Simulation summary

1. clean Si(100)-p(2×2) buckled-dimer surface after addition of 1.7 F atoms per nm², recoil ejection of F from the surface, 6.785 eV F recoil perpendicular to and away from the surface, outermost site, 1 F–Si surface bond, cell area 1.18 nm², 0 K, one run: r²SCAN molecular dynamics height gained by the fluorine atom after 6.78 fs 0.53 Å, height gained by the fluorine atom after 14.93 fs 1.06 Å, height gained by the fluorine atom after 23.28 fs 1.50 Å, height gained by the fluorine atom after 35.69 fs 2.02 Å, height gained by the fluorine atom after 50.7 fs 2.54 Å, height gained by the fluorine atom after 67.66 fs 3.06 Å
2. initially bare W(110), then modified (added F: 10.6 per nm²), recoil ejection of F from the surface, kick along the outward normal to the F atom, which has 2 F-W bonds to the surface and is outermost, 0.85 nm² cell at 0 K, one trajectory after a recoil of 5.636 eV: r²SCAN molecular dynamics height gained by the fluorine atom after 7.4 fs 0.54 Å, height gained by the fluorine atom after 16.26 fs 1.06 Å, height gained by the fluorine atom after 25.55 fs 1.50 Å, height gained by the fluorine atom after 39.61 fs 2.03 Å, height gained by the fluorine atom after 56.31 fs 2.57 Å